[DFT-r2SCAN] AlAsS4 [P-42c]: volume = 26.6 Å^3/atom
[DFT-r2SCAN] Co3SbTe3Se2 [P21]: maximum local moment m_max = 1.23 μ_B, energy change from FM to the most stable non-FM ordering = 24 meV per magnetic atom
[DFT-r2SCAN] LiTiSiO4 [P4122], (111) face: specific surface energy = 1.48 J m⁻²
[DFT-r2SCAN] ScCuSb [R3m]: ΔH_f = -0.67 eV atom⁻¹